We ran transition-state theory on ωB97M-V//r²SCAN+rVV10 on the etch step (*Si)GeHCl2 → *SiCl + GeHCl(g) (GeHCl leaving) on Si(111):H with one H per top Si (1.15 nm² supercell) (remark: r2SCAN+rVV10 missed its lab check on barriers; the products lie above the transition state) and found that its log10(k/s⁻¹) for barrier crossing at 25 °C is -10.3, its log10(k/s⁻¹) for barrier crossing at 250 °C is -0.3 and its log10(k/s⁻¹) for barrier crossing at 600 °C is 5.0. We ran transition-state theory on HSE06-D3(BJ)//r²SCAN+rVV10 on the reaction O-H* + SiPh(OMe)3 → O-Si(OMe)3* + C6H6 (first ligand exchange) on SiO₂(101) surface (α-cristobalite) bearing 4.9 OH/nm² as single silanols (1.63 nm² supercell) (remark: r2SCAN+rVV10 missed its lab check on barriers) and found that its log10[k(100 °C)/s⁻¹], starting from the adsorbed state is -9.7, its log10[k(200 °C)/s⁻¹], starting from the adsorbed state is -5.0, its log10[k(300 °C)/s⁻¹], starting from the adsorbed state is -1.9 and its log10[k(400 °C)/s⁻¹], starting from the adsorbed state is 0.3. We ran transition-state theory on rev-vdW-DF2//r²SCAN+rVV10 on the etch step (*Ge)(*GeH)(*Si)SiH + HF(g) + H2O(g) → (*Ge)(*GeH)(*Si)SiF + H2(g) + H2O(g) (HF replacing H, with H2O as the proton's relay) on Si₀.₅Ge₀.₅(100)-(2×1) with one H per dimer atom (initial Si site coordination: 1 H at 1.49 Å + 1 Si at 2.36 Å + 2 Ge at 2.40/2.45 Å, A_cell = 1.22 nm²) (remark: r2SCAN+rVV10 missed its lab check on barriers; one random arrangement of the alloy) and found that its log10 of the kinetic constant in s⁻¹ for the adsorbed molecule passing over the barrier at 25 °C is -2.4, its log10 of the kinetic constant in s⁻¹ for the adsorbed molecule passing over the barrier at 250 °C is 3.7 and its log10 of the kinetic constant in s⁻¹ for the adsorbed molecule passing over the barrier at 600 °C is 6.9.